{"compound": "a free-standing (0001) film of 7 cation layers cut from wurtzite (P63mc) GaN", "system": "2×2 cell, with 3 × (OH⁻ added on the positive face and H⁺ added on the negative face), doped with 1 Y for Ga per 35 Å² cell, dopants in the outermost cation layer at the polarization's negative face", "method": "PBEsol on r2SCAN+rVV10 geometries", "remark": "not checked against measurements", "solution energy (taking up rock-salt YN and giving off wurtzite GaN) [eV per Y]": 1.885}
{"compound": "Mg-doped Rh(111)/bcc Ta(110) coincidence interface", "system": "one solute per 0.75 nm² of interface, lattice-matched at 6:5 surface cells with a 19.5° twist, mismatch strain of -0.4% and -2.4% taken up by Ta", "method": "PBEsol", "remark": "the same calculation in r2SCAN missed its lab check; an idealized interface, with no sites tried inside the Ta; the conductor would break within itself first", "solute-induced change in the work of separation per solute atom in the Rice-Wang model, solute on the Ta side after fracture (negative = embrittling) [eV]": 0.39}
{"compound": "adsorbate-free Mo(110)", "system": "band of the Al-C stretch of CH3 bonded to Al and Mo (mixed with the Mo-C stretch of CH3 bonded to Al and Mo; one mode per cell) at the reacting site after the step AlMe3 → AlMe2* + Me*, cell covering 1.1 square nanometres", "method": "rev-vdW-DF2", "remark": "the product may have lower forms", "bond length averaged over the stretching bonds [Å]": 2.111}
{"compound": "(101) surface of α-cristobalite SiO2 with 4.9 Q³ silanols per nm²", "system": "reaction O-H* + W(NtBu)2(NMe2)2 → O-W(NtBu)(NHtBu)(NMe2)2* (addition across a double bond), calculated in a cell of 1.63 square nanometers", "method": "HSE06-D3(BJ)//r2SCAN+rVV10 with a ωB97M-V cluster correction", "remark": "not checked against measurements", "E_act from the largest minimum-to-saddle rise [eV]": 0.47, "transition-state energy relative to the separated reactants [eV]": -0.73, "reverse activation barrier, highest minimum-to-saddle-point rise [eV]": 0.88, "largest energy rise from any state to any later state along the reaction coordinate [eV]": 0.47}
{"compound": "perovskite CaTiO3 with 1 Y for Ca and 1 Al for Ti in 8 formula units", "system": "one quasi-random cell, stress-free, space group P1, pseudocubic axes a ≤ b ≤ c", "method": "PBEsol", "remark": "not checked against measurements; the perovskite cell's tilts and polarity may come from its cation order", "mean interoctahedral B–X–B bond angle [deg]": 153.3, "maximum lattice angle deviation from 90° [deg]": 1.2}
{"compound": "a-InGaZnO (In:Ga:Zn = 3:2:1)", "system": "O atom (bonded to 3 In and 1 Zn; 3.19 Å from the defect) at an O vacancy holding one H (charge -1; as H on metal; the missing O was bonded to 1 In, 1 Ga and 1 Zn; nearest metals Zn at 1.9 Å, Ga at 1.9 Å, In at 2.2 Å, Ga at 3.2 Å and In at 3.7 Å)", "method": "r²SCAN", "remark": "such values missed their lab check; a learned potential made the glass; metals trap two of the electrons, and in HSE06 such forms are almost never as stable as charge +1", "¹⁷O quadrupole coupling C_Q (eQV_zz/h) [MHz]": 2.53, "quadrupolar asymmetry parameter ηQ": 0.50}
{"compound": "hydroxylated HfO2(-111) of the monoclinic phase, with 2.3 terminal and 2.3 bridging OH groups per nm²", "system": "reaction O-H* + NbF5 → O-NbF4* + HF (first ligand exchange), calculated in a cell of 1.31 square nanometers", "method": "RPBE//r2SCAN+rVV10", "remark": "not checked against measurements", "E_rxn (non-interacting reactants to non-interacting products) [eV]": -0.76, "E(adsorbed products before desorption) − E(separated reactants) [eV]": -0.58, "E_des of the gas-phase product [eV]": -0.17}
{"compound": "gas-phase oxidative addition of Si2H6 to RhH(CO)3 to form RhH(SiH3)2(CO)3", "method": "transition-state theory with Eckart tunneling on CCSD(T)//ωB97X-D3(BJ)", "remark": "the same calculation in ωB97M-V missed its lab check on rates; may be far slower at low pressure; its basis overbinds saddles with such heavy atoms, so the barrier is probably too low", "log10(k∞/cm³ molecule⁻¹ s⁻¹) at 100 °C": -17.6, "log10(k∞/cm³ molecule⁻¹ s⁻¹) at 200 °C": -16.9, "log10(k∞/cm³ molecule⁻¹ s⁻¹) at 300 °C": -16.5, "log10(k∞/cm³ molecule⁻¹ s⁻¹) at 400 °C": -16.1}
{"compound": "a-InGaO (In:Ga = 1:5)", "system": "Ga atom (bonded to 4 O; 1.75 Å from the defect) at an O vacancy (charge +2; the missing O was bonded to 1 In and 2 Ga; nearest metals Ga at 1.7 Å, Ga at 2.3 Å, In at 2.5 Å, Ga at 3.0 Å and Ga at 3.2 Å)", "method": "r²SCAN", "remark": "such values missed their lab check; a learned potential made the glass", "⁷¹Ga quadrupolar coupling constant C_Q [MHz]": 11.0, "quadrupolar asymmetry parameter ηQ": 0.52}
{"compound": "La-for-Si substitution in the near-interface region of SiO2 on polar-oriented 4H-SiC", "system": "C-coordinated site (CN = 4) in 4H-SiC, d = 0.9 Å from interface 2, (000-1) C face in contact with SiO2", "method": "HSE06", "remark": "one site in one model; this method missed its lab check", "A_iso(C-13) at the site of maximum spin density, q = -2 [MHz]": 56.5}
{"compound": "ferroelectric LiTaO3", "space_group": "R3c", "system": "Br on O's site, in the growth that favours it most, with chemical potentials relative to the elements of -1.73 eV for Br and -4.2 eV for O", "method": "r2SCAN with HSE06 band edges + a polaron self-interaction correction", "remark": "not checked against measurements", "charge-state 0 formation energy (EF at the VB maximum) [eV]": 3.78}
{"compound": "nickel atom replacing tungsten next to a missing sulfur atom in a free-standing 2H-WS2 monolayer", "method": "HSE06", "remark": "the spin is unsure; such sites, shapes and spins missed their lab check", "total spin magnetization for charge state -1 [μB]": 1}
{"compound": "a-InZnO (In:Zn = 5:1)", "system": "O atom (bonded to 3 In and 1 Zn; 2.65 Å from the defect) at an O vacancy holding two H (charge +2; as one H on metal and a hydroxyl; the missing O was bonded to 2 In and 1 Zn; nearest metals Zn at 1.9 Å, In at 2.3 Å, In at 2.5 Å, Zn at 2.7 Å and In at 3.4 Å)", "method": "r²SCAN", "remark": "such values missed their lab check; a learned potential made the glass", "¹⁷O quadrupole coupling C_Q (eQV_zz/h) [MHz]": 2.22, "quadrupolar asymmetry parameter ηQ": 0.26}
{"compound": "a-InGaO (In:Ga = 2:1)", "system": "In atom (neighbours O at 2.14, 2.17, 2.17, 2.22 and 2.38 Å; H at 1.89 Å; nearest metal Ga at 3.13 Å; 1.89 Å from the defect) at interstitial H (charge -1; as H on metal; nearest metals In at 1.9 Å, In at 2.3 Å, Ga at 3.0 Å, Ga at 3.1 Å and In at 3.2 Å)", "method": "LAK on r2SCAN geometries", "remark": "such values missed their lab check, which had only other elements; a learned potential made the glass; usually not the lowest form at this charge", "¹¹⁵In quadrupolar coupling constant C_Q [MHz]": 180, "quadrupolar asymmetry parameter ηQ": 0.76}
{"compound": "SiH3CH3 adsorbed on Co/Si-terminated CoSi(100) precovered with 2.6 acac per nm²", "system": "1.56 nm² cell, acac: acetylacetonate", "method": "optB88-vdW//rev-vdW-DF2", "remark": "the same calculation in rev-vdW-DF2 missed its lab check on clean surfaces; it may split as it lands; the clean surface's cell may differ in width; it binds differently on the clean surface", "change in adsorption energy relative to the clean surface (positive = weaker binding) [eV]": 0.64}
{"compound": "CO-precovered Rh(111) (7.9 CO per nm²) with adsorbed RhF6", "system": "1.01 nm² of surface per periodic cell", "method": "r2SCAN+rVV10//rev-vdW-DF2", "remark": "the same calculation in rev-vdW-DF2 missed its lab check on clean surfaces; the energy of spin polarization is rev-vdW-DF2's; the slab's lower magnetic state isn't used", "adsorption energy E_ads (negative = bound) [eV]": -3.81, "change in adsorption energy relative to the clean surface (positive = weaker binding) [eV]": 0.91}
{"compound": "interstitially incorporated Pt in amorphous Al2O3", "system": "charge +2 e, most stable site in each amorphous cell, cell-averaged", "method": "r²SCAN", "remark": "a learned potential made the glass", "electrons lost by Pt according to Bader charge analysis [e]": 0.76, "net spin magnetization [μB]": 0.0}
{"compound": "vanadium disilicide (VSi2)", "space_group": "P6222, no. 180", "system": "freestanding 1.07 nm thick membrane with (10-11) surface orientation, made, atomic layers: 23, termination: Si on both faces, as-cut spacing to next Si layer: 0.60 Å, temperature: 300 K, transport direction: [11-2-3]", "method": "PBEsol on rescaled r2SCAN geometries", "remark": "not checked against measurements; functionals differ widely on its moments", "ballistic-limit G/W [G₀/nm]": 3.85, "Sharvin conductance per unit area [×10¹⁵ S/m²]": 0.278, "(G_bal/A)/(G_bal/A)_bulk": 0.593, "(σ/τ)/(σ/τ)_bulk at equal constant τ": 0.303}
{"compound": "gas-phase conversion of RuClF(CO)3 to RuF2(CO)3 via protonolysis by HF with release of HCl", "method": "collision-limit rate theory on ωB97M-V//ωB97X-D3(BJ)", "remark": "this method missed its lab check on rates; no saddle was found, and the real rate may be far lower", "upper bound on log10(reaction probability per collision) at 100 °C (high-pressure limit)": -7.6, "upper bound on log10(reaction probability per collision) at 200 °C (high-pressure limit)": -6.0, "upper bound on log10(reaction probability per collision) at 300 °C (high-pressure limit)": -5.0, "upper bound on log10(reaction probability per collision) at 400 °C (high-pressure limit)": -4.3}
{"compound": "aqueous F⁻-induced Si–Si bond cleavage in Si(OH)3–Si(OH)3, a cluster model for silicon", "system": "with 3 extra explicit water molecules and 1 M etchant, via an associative route", "method": "r2SCAN-D4/SMD//B3LYP-D4", "remark": "this method missed its lab check; the change with temperature is unreliable", "common logarithm of the transition-state theory (TST) rate per bond per second in 1 molar etchant at 80 °C": 1.3}
{"compound": "an extra Re atom in amorphous Ru72B28", "system": "relaxed from the largest voids, mean over sites", "method": "r²SCAN", "remark": "not checked against measurements; a learned potential made the glass", "solution energy with bulk rhenium as the reference state [eV]": 0.89, "solution energy at the transition state of the lowest-barrier hop (bulk Re reference) [eV]": 2.70}
{"compound": "rutile SnO2", "space_group": "P42/mnm", "system": "F on O's site next to In on Sn's site, charge +1, spin 1/2, about Cs symmetry, nucleus: Sn with 6 O at 2.04 to 2.09 Å, 4.79 Å from the atom with the most spin, mean of 2 alike", "method": "PBEsol on HSE06 geometries", "N↑ − N↓ in the atom's Voronoi cell [electrons]": -0.001}
{"compound": "tetragonal (P42/nmc) Hf0.5Zr0.5O2 with N on 3.12% of the anion sites and compensating vacancies on 1.56% of the O sites", "system": "clamped to the polar phase's (111) plane at -2% biaxial strain, in its own lowest orientation, one quasi-random Hf16Zr16O61N2 cell", "method": "HSE06 on r2SCAN+rVV10 geometries", "remark": "the same calculation in r2SCAN+rVV10 missed its lab check", "energy difference from the polar Pca2_1 film, E − E_film(Pca2_1) [meV per formula unit]": 6.8}
{"compound": "germanium (Ge)", "system": "pair made of an interstitial F atom and Sn at a substitutional site (F_i–Sn_Ge), at the measured lattice, charge +1, atom: F with 1 Ge at 1.88 Å and 1 Sn at 2.08 Å, part of the defect", "method": "PBEsol ΔSCF on r2SCAN geometries", "remark": "such values missed their lab check, which had only other elements; one k-point can split like atoms by about 0.3 eV", "F 1s binding energy minus that of interstitial fluorine in charge state -1 [eV]": 3.30}
{"compound": "amorphous Al2O3 on amorphous In3GaZn2O8", "system": "O atom (bonded to 3 Al at 1.74 to 1.84 Å; 2.9 Å from the defect's centre; 1.6 Å into the amorphous Al2O3 from the interface) at an O vacancy with added 2 F (charge 0; 0.7 Å into the amorphous In3GaZn2O8 from the interface) in a stack", "method": "PBEsol ΔSCF on HSE06 geometries", "remark": "atoms' shifts narrowly missed their lab check; one small model of the interface", "XPS binding-energy shift of O 1s from the same atom's defect-free value [eV]": -0.55, "initial-state O 1s binding energy shift relative to the same atom in the defect-free structure [eV]": -0.60, "screening part of the defect-induced O 1s core-level shift (same atom, with vs. without the defect) [eV]": 0.05}
{"compound": "single Ta adatom on clean α-Al2O3(0001)", "method": "r2SCAN+rVV10", "remark": "this method missed its lab check on metal adatoms", "Eb of the adatom relative to the free atom (negative = bound) [eV]": -3.797}
{"compound": "bare Ta(110) substrate", "system": "ordered monolayer of the alcohol C18H38O (R-OH → RO* + ½ H2, R = octadecyl), 5.21 × 10¹⁴ molecules/cm², 2 per cell", "method": "r2SCAN+rVV10 on rev-vdW-DF2 geometries", "remark": "this kind of calculation missed its lab check; such changes were mostly too negative", "ΔΦ [eV]": -2.71}
{"compound": "h-BN", "space_group": "P63/mmc", "system": "Al on B's site next to N on B's site, at the measured lattice, charge -1, spin 1/2, about C1 symmetry", "method": "r2SCAN on HSE06 geometries", "remark": "this charge is never the stable one; a lower, rearranged state exists", "total aluminum spin population [electrons]": 0.25, "total boron spin population [electrons]": 0.48, "total nitrogen spin population [electrons]": 0.27}
{"compound": "diffusion of the pair of substitutional Ag and a vacancy on Si sites along the (211) twin boundary in C11b WSi2", "method": "r²SCAN", "remark": "not checked against measurements; may be too low, as the bulk's cell is small", "defect segregation energy, E_seg, from the WSi2 bulk to the boundary (negative for attraction) [eV]": -2.89}
{"compound": "gas-phase reaction [IrCl(cod)]2 → 2 IrCl(cod)", "system": "cod: 1,5-cyclooctadiene", "method": "a collision-limit estimate on PBE0-D3(BJ)", "remark": "not checked against measurements", "maximum possible log10 k∞ at 200 °C, k∞ in s⁻¹": -7.3, "maximum possible log10 k∞ at 300 °C, k∞ in s⁻¹": -2.3, "maximum possible log10 k∞ at 400 °C, k∞ in s⁻¹": 1.1}
{"compound": "F-terminated Si(100)-(2×1) (one F per dimer atom)", "system": "N atom (in C8H24N4Zr; bonded to 2 C and Zr, and to Si of the surface; one of 2 alike) of reacted Zr(NMe2)4 (split into C4H12F2N2Zr (with F2 from the slab, with no bond to the surface) and 2 × C2H6N (on Si)), adsorbed at an areal density of 0.85/nm²", "method": "r2SCAN+rVV10", "remark": "other products may be lower", "d(N–C) [Å]": 1.48, "d(N–Zr) [Å]": 2.72, "length of the N-Si bond to the substrate [Å]": 1.78, "vertical offset Δz from the highest non-H atom of the pre-adsorption surface [Å]": 0.2}
{"compound": "m-zirconium(IV) oxide", "system": "pair made of a Si-on-Zr substitution and a Si-on-Zr substitution (Si_Zr–Si_Zr), charge -1, spin 1/2, about C1 symmetry, nucleus: Zr with 7 O at 2.02 to 2.29 Å, 3.26 Å from the atom with the most spin", "method": "DD-PBE0 on HSE06 geometries", "remark": "hardly checked against measurements for such a metal; this charge is never the stable one; the orbital term is left out, and may be large; the isotropic part lacks core polarization", "axial hyperfine parameter b of ⁹¹Zr (defined by A∥ = a + 2b) [MHz]": -3.52}